Simulation summary

surface reaction SiH2Cl2* → SiHCl2* + H* on silicon-terminated CoSi2(111) precovered with 3.4 acac/nm², 1.49 nm² cell, acac: acetylacetonate by rev-vdW-DF2 (remark: the layer has a lower arrangement that the search missed; the surface itself rearranges; counts from the reactant's rearranged layer; the top may be too high, as its layer is in a higher form than the reactant's) → r(Si···H) of the scissile bond in the transition structure 1.65 angstrom, transition-state imaginary-mode wavenumber with immobile slab atoms, sign dropped 457 1/cm, q_ads(TS), net Bader charge -0.44 e, ZPE correction to E_a,fwd -0.13 eV
reaction SiH3N(CH3)2* → SiH2N(CH3)2* + H* on Si-terminated PtSi(011) (axes b < a < c) precovered with 3.8 N(CH3)2 per nm², 1.58 nm² cell by rev-vdW-DF2 → r(Si···H) of the scissile bond in the transition structure 1.61 angstrom, transition-state imaginary-mode wavenumber with immobile slab atoms, sign dropped 354 1/cm, q_ads(TS), net Bader charge -0.24 e, ZPE correction to E_a,fwd -0.09 eV